{"formula": "In1 N1 Sc2", "sg": "#194", "xc": "PET-OMat-S (machine-learned potential)", "shear modulus (Hill average) [GPa]": 60.48, "Young's modulus (Hill average) [GPa]": 146.7, "elastic constant C11 [GPa]": 190.6, "elastic constant C12 [GPa]": 57.45, "elastic constant C13 [GPa]": 33.36, "elastic constant C33 [GPa]": 148.4}
{"formula": "SrPd2SiAs", "sg": "I4mm", "xc": "PET-OMAD-S (machine-learned potential)", "shear modulus (Hill average) [GPa]": 44.71, "Young's modulus (Hill average) [GPa]": 116.2, "elastic constant C11 [GPa]": 161.6, "elastic constant C12 [GPa]": 51.56, "elastic constant C13 [GPa]": 73.59, "elastic constant C33 [GPa]": 151.8}
{"formula": "Mo1 Ta3 W2", "sg": "#123", "xc": "PET-OMat-S (machine-learned potential)", "shear modulus (Hill average) [GPa]": 64.28, "Young's modulus (Hill average) [GPa]": 176.5, "elastic constant C11 [GPa]": 341.4, "elastic constant C12 [GPa]": 176.0, "elastic constant C13 [GPa]": 176.5, "elastic constant C33 [GPa]": 343.4}
{"formula": "Cu1 Ru3", "sg": "#47", "xc": "PET-OMAD-S (machine-learned potential)", "shear modulus (Hill average) [GPa]": 133.7, "Young's modulus (Hill average) [GPa]": 345.2, "Poisson's ratio (Hill average)": 0.291, "longitudinal speed of sound in a polycrystal [km/s]": 6.209, "transverse speed of sound in a polycrystal [km/s]": 3.368, "elastic Debye temperature [K]": 476.8}
{"formula": "Pb3 Pt4 Si1 Ti4", "sg": "#25", "xc": "PET-OMat-S (machine-learned potential)", "shear modulus (Hill average) [GPa]": 52.23, "Young's modulus (Hill average) [GPa]": 138.8, "Poisson's ratio (Hill average)": 0.328, "longitudinal speed of sound in a polycrystal [km/s]": 4.279, "transverse speed of sound in a polycrystal [km/s]": 2.163, "elastic Debye temperature [K]": 265.6}
{"formula": "Cd2 La1 Zn3", "sg": "#191", "xc": "PET-OMat-S (machine-learned potential)", "shear modulus (Hill average) [GPa]": 27.99, "Young's modulus (Hill average) [GPa]": 72.59, "elastic constant C11 [GPa]": 94.32, "elastic constant C12 [GPa]": 47.33, "elastic constant C13 [GPa]": 38.56, "elastic constant C33 [GPa]": 98.19}
{"formula": "Ga3 P2 Sb1", "sg": "#44", "xc": "DFT-r2SCAN", "shear modulus (Hill average) [GPa]": 48.44, "Young's modulus (Hill average) [GPa]": 119.2, "Poisson's ratio (Hill average)": 0.230, "Vickers hardness (empirical estimate) [GPa]": 7.315, "longitudinal speed of sound in a polycrystal [km/s]": 5.385}
{"formula": "Ag1 Cu2 Pt1", "sg": "#119", "xc": "PET-OMat-S (machine-learned potential)", "shear modulus (Hill average) [GPa]": 33.00, "Young's modulus (Hill average) [GPa]": 92.14, "elastic constant C11 [GPa]": 164.2, "elastic constant C12 [GPa]": 147.9, "elastic constant C13 [GPa]": 128.9, "elastic constant C33 [GPa]": 190.5}
{"formula": "Ba3ZnO4", "sg": "R-3c", "xc": "rigid-ion Morse (force field)", "shear modulus (Hill average) [GPa]": 30.22, "Young's modulus (Hill average) [GPa]": 77.59, "elastic constant C11 [GPa]": 112.4, "elastic constant C12 [GPa]": 42.29, "elastic constant C13 [GPa]": 33.36, "elastic constant C33 [GPa]": 97.46}
{"formula": "CaLa2Te3", "sg": "P-3m1", "xc": "SevenNet-l3i5 (machine-learned potential)", "shear modulus (Hill average) [GPa]": 13.81, "Young's modulus (Hill average) [GPa]": 36.92, "elastic constant C11 [GPa]": 55.32, "elastic constant C12 [GPa]": 22.12, "elastic constant C13 [GPa]": 34.04, "elastic constant C33 [GPa]": 48.22}
{"formula": "Ga1 Li1 S2", "sg": "#122", "xc": "B3LYP", "shear modulus (Hill average) [GPa]": 25.63, "Young's modulus (Hill average) [GPa]": 64.59, "elastic constant C11 [GPa]": 66.59, "elastic constant C12 [GPa]": 26.86, "elastic constant C13 [GPa]": 37.58, "elastic constant C33 [GPa]": 69.07}
{"formula": "CaY2P", "sg": "R-3m", "xc": "MACE-MPA-0 (machine-learned potential)", "shear modulus (Hill average) [GPa]": 11.83, "Young's modulus (Hill average) [GPa]": 31.92, "elastic constant C11 [GPa]": 76.69, "elastic constant C12 [GPa]": 20.98, "elastic constant C13 [GPa]": 18.68, "elastic constant C33 [GPa]": 52.81}
{"formula": "Ca2 S1 Te1", "sg": "#166", "xc": "DFT-r2SCAN", "shear modulus (Hill average) [GPa]": 33.04, "Young's modulus (Hill average) [GPa]": 80.87, "elastic constant C11 [GPa]": 89.58, "elastic constant C12 [GPa]": 25.78, "elastic constant C13 [GPa]": 30.89}
{"formula": "Ag2 Cl4 Zn1", "sg": "#121", "xc": "GFN1-xTB (tight binding)", "shear modulus (Hill average) [GPa]": 3.23, "Young's modulus (Hill average) [GPa]": 9.09, "elastic constant C11 [GPa]": 18.14, "elastic constant C12 [GPa]": 15.32, "elastic constant C13 [GPa]": 15.34}
{"formula": "Ca2 O3 Zn1", "sg": "#36", "xc": "PET-OMat-S (machine-learned potential)", "shear modulus (Hill average) [GPa]": 30.96, "Young's modulus (Hill average) [GPa]": 83.29, "Poisson's ratio (Hill average)": 0.345, "longitudinal speed of sound in a polycrystal [km/s]": 6.091, "transverse speed of sound in a polycrystal [km/s]": 2.963, "elastic Debye temperature [K]": 400.2}
{"formula": "PbCdSeTe", "sg": "R3m", "xc": "PET-OMAD-S (machine-learned potential)", "shear modulus (Hill average) [GPa]": 21.22, "Young's modulus (Hill average) [GPa]": 55.76, "elastic constant C11 [GPa]": 75.65, "elastic constant C12 [GPa]": 35.17, "elastic constant C13 [GPa]": 38.40, "elastic constant C33 [GPa]": 74.73}